DFT results

- Hg$_3$STe$_2$ (C2), ordering with C2 symmetry, 48% of pairs unlike: r2SCANh calculated band gap 1.9 eV
- Ag$_2$FeCuP$_2$O$_8$ (P$\bar{4}$), +3% uniaxial deformation along [001], cell otherwise fixed: HSE06 hybrid DFT (remark: doubtful: it relaxed to a cell whose proportions differ from the given one's by over 8%) calculated band gap 1.4 eV
- SrCu$_2$O$_3$ (strontium copper oxide) (Pmmn), at 10 gigapascals: HSE06 hybrid DFT calculated band gap 0.0 eV
- CdZn6Se7 (R3m): r2SCAN meta-GGA calculated band gap 1.4 eV